{"formula": "freestanding (010)-oriented antipolar Pbca Hf0.5Zr0.5O2 thin film with a thickness of 6 cation layers", "case": "indexed on a 10.0 × 5.2 × 5.1 Å cell, Hf and Zr in alternate planes, in-plane lattice relaxed, with areas as cut, bare", "xc": "r²SCAN+rVV10", "remark": "not checked against measurements", "E_surf (mean of both faces) [J m-2]": 2.07, "ΔE vs. bulk monoclinic (P21/c) [meV per cation]": 568.7, "E(parent bulk) − E(monoclinic P21/c bulk) [meV per cation]": 21.6, "absolute vacuum-level difference between the two surfaces [eV]": 0.84}
{"formula": "freestanding (100)-oriented antipolar Pbca HfO2 thin film with a thickness of 6 cation layers", "case": "indexed to lattice parameters 10.0, 5.2 and 5.0 Å, peroxo groups on both faces, from 2 added O per 26 Å² cell on each", "xc": "PBEsol on r²SCAN+rVV10 geometries", "remark": "not checked against measurements", "E_surf (mean of both faces, relative to the crystal and free O2 at 0 K) [J m-2]": 2.02, "energy measured from the monoclinic (P21/c) bulk and a reservoir of free O2 at 0 K [meV per cation]": 593.5, "E(parent bulk) − E(monoclinic P21/c bulk) [meV per cation]": 42.3, "reaction energy per O added to the bare film as a peroxide from O2 (negative if favourable) [eV]": 0.055, "absolute vacuum-level difference between the two surfaces [eV]": 1.18}
{"formula": "slab model of the monoclinic ZrO2 (001) surface (P21/c, free-standing, 6 cation layers)", "case": "with 1 × (3 O → 2 N) substitution on each surface per 27 Å² cell", "xc": "r²SCAN+rVV10", "remark": "not checked against measurements", "E_surf (mean of both faces, relative to the crystal and free NH3 and H2O at 0 K) [J m-2]": 5.08, "energy with respect to the bulk monoclinic (P21/c) phase and isolated NH3 and H2O molecules at 0 K [meV per cation]": 1419.3, "substitution energy relative to the bare film per 3 O replaced with 2 N, with NH3 as reactant and H2O as product (negative if favourable) [eV]": 5.457, "absolute vacuum-level difference between the two surfaces [eV]": 0.00, "change in ionization potential relative to the bare film (from the bulk VBM, averaged over both surfaces) [eV]": 0.28}
{"formula": "a free-standing (11-20) film of 10 cation layers cut from wurtzite (P63mc) ZnO", "case": "at -2% biaxial strain, bare", "xc": "PBEsol in Quantum ESPRESSO on r²SCAN+rVV10 geometries", "remark": "not checked against measurements", "E_surf (mean of both faces, relative to the equally strained crystal) [J m-2]": 1.12}
{"formula": "free-standing (100) film of 2 cation layers cut from body-centred tetragonal (P42/mnm) GaN", "case": "indices in the a, b, c = 5.5, 5.5, 3.2 Å setting, adsorbate-free", "xc": "r²SCAN+rVV10", "remark": "not checked against measurements", "E_surf (mean of both faces) [J m-2]": 1.35, "energy referenced to the bulk hexagonal wurtzite (P63mc) crystal [meV per cation]": 858.2, "energy of the crystal that it was cut from relative to the bulk wurtzite (P63mc) phase [meV per cation]": 125.9, "absolute vacuum-level difference between the two surfaces [eV]": 0.00}
{"formula": "self-supporting (001)-cut sheet of tetragonal anatase (I41/amd) TiO2 made up of 6 layers of cations", "case": "2×2 in-plane cell, uptake of 6 HF per face per 57 Å²", "xc": "PBEsol on r²SCAN+rVV10 geometries", "remark": "not checked against measurements", "E_surf (mean of both faces, relative to the crystal and free HF at 0 K) [J m-2]": -1.20, "E_ads per HF on the clean slab (negative if exothermic) [eV]": -1.365}